DFT results

Bi2La7SbN2 (I4/mmm), neutral La monovacancy (site 1 of 3), pure-element reservoirs, 24-atom supercell | MACE-MPA-0 (machine-learned potential) | defect formation energy: 0.07 eV
TiZr5N6 (P-3m1), neutral Ti-on-Zr antisite defect (site 1 of 3), pure-element reservoirs, 36-atom supercell | HSE06 hybrid DFT (remark: doubtful: it includes the strain energy of another functional's geometry) | defect formation energy: 0.41 eV
Al5Ti2Zr (C2/m), neutral Zr monovacancy, pure-element reservoirs, 32-atom supercell | HSE06 hybrid DFT (remark: doubtful: it includes the strain energy of another functional's geometry) | defect formation energy: 3.16 eV
Nb2IrRh (P4/mmm), neutral Rh-on-Ir antisite, 32-atom cell, from the pure elements | r2SCAN meta-GGA | defect formation energy: 0.28 eV
Sc8Se3S4 (C2/m), neutral Sc monovacancy (next to 3 S and 2 Se), pure-element reservoirs, 30-atom supercell | HSE06 hybrid DFT (remark: doubtful: it includes the strain energy of another functional's geometry) | defect formation energy: 0.81 eV
Pb5SSe3Te (I4mm), neutral Pb vacancy (next to 5 Se and 1 Te), 30-atom cell, from the pure elements | vdW-DF2 (remark: doubtful: it includes the strain energy of another functional's geometry) | defect formation energy: 2.08 eV
SnGe6Se3Te4 (Cm), neutral Ge-on-Se antisite defect (site 1 of 3), pure-element reservoirs, 56-atom supercell | OFR2 (remark: doubtful: it includes the strain energy of another functional's geometry) | defect formation energy: 1.64 eV
AlCr3Zn2Se8 (R-3m), neutral Cu interstitial, pure-element reservoirs, 28-atom supercell | r2SCAN meta-GGA | defect formation energy: 1.42 eV
SiSn (Fmmm), neutral Li interstitial, 48-atom cell, Si-rich | r2SCAN meta-GGA | defect formation energy: -0.27 eV
KCsO (C2/m), neutral K-on-Cs antisite defect, pure-element reservoirs, 36-atom supercell | GGA-PBEsol | defect formation energy: 0.12 eV
Cu3PdLa2 (Fmmm), neutral La monovacancy (next to 8 Cu and 4 Pd), pure-element reservoirs, 36-atom supercell | PET-OMat-S (machine-learned potential) | defect formation energy: 3.30 eV
In2PdIrMg4 (P-6m2), neutral Ir monovacancy, pure-element reservoirs, 32-atom supercell | r2SCAN meta-GGA | defect formation energy: 1.88 eV
Al12Mo2NbTi (I4/mmm), neutral N interstitial, pure-element reservoirs, 32-atom supercell | HSE06 hybrid DFT (remark: doubtful: it includes the strain energy of another functional's geometry) | defect formation energy: 0.20 eV
Sr5Ge2Sb (Fmmm), neutral Ge monovacancy, pure-element reservoirs, 32-atom supercell | PET-OMat-S (machine-learned potential) | defect formation energy: 2.11 eV
BiSb5Te9 (P3m1), neutral Bi-on-Sb antisite defect (site 1 of 5), pure-element reservoirs, 45-atom supercell | HSE06+D3(BJ) (remark: doubtful: it includes the strain energy of another functional's geometry) | defect formation energy: -0.41 eV
Mn2Zn5Ga (Pbam), neutral H interstitial, 32-atom cell, from the pure elements | r2SCAN meta-GGA | defect formation energy: 0.68 eV